orthorhombic Cu$_{4}$K$_{3}$RbO$_{4}$ (space group Imm2, #44)
functional: HSE06
density: 3.180 g/cm³
mean distance to the nearest neighbour: 2.121 Å
lattice constant a: 5.235 Å
lattice constant b: 10.12 Å
lattice constant c: 10.27 Å
mean distance from K to its 2 nearest neighbours: 2.720 Å

TaNi2 (space group I4/mmm)
functional: r2SCAN+rVV10
density of states within about 0.4 eV of the Fermi level: 0.421 states/eV per atom

MgZrP2 (space group R-3m)
functional: LDA (VWN)
density of states within about 0.2 eV of the Fermi level: 0.194 states/eV per atom
mean Fermi velocity: 6.107 10⁵ m/s

tetragonal Ga$_{3}$In$_{2}$N$_{5}$ (space group I$\bar{4}$m2, #119)
functional: AM05
remark: doubtful
hole mass (harmonic mean over directions): 0.206 m_e